r2SCAN meta-GGA run on SrIr2GeAs (space group I4mm) finished: DOS at EF = 0.34 per eV per atom
r2SCAN meta-GGA run on ordered CaCu2Ge0.5Si1.5 (space group P-4m2, #115) finished: ωp = 5.90 eV, RMS Fermi velocity = 8.13 ×10⁵ m/s, ρ0 × λ = 11.8 ×10⁻¹⁶ Ω m², smallest principal plasma frequency = 5.30 eV, largest principal plasma frequency = 6.18 eV, resistivity × MFP along the best axis = 10.6 ×10⁻¹⁶ Ω m²
r2SCAN meta-GGA run on Ta6Fe5Ru (space group Cmmm) finished: magnetic moment on the ruthenium atom = 0.12 μB
r2SCAN meta-GGA run on FrRbTeF6 (space group P3, #143) finished: effective mass of electrons = 3.70 m_e